Computed values

Q: What does r²SCAN+rVV10 give for CrF10Kr2 in R-3m?
A: The density is 3.06 g/cm³, the energy above competing phases is 29 meV/atom and the cohesive energy is 2.15 eV/atom.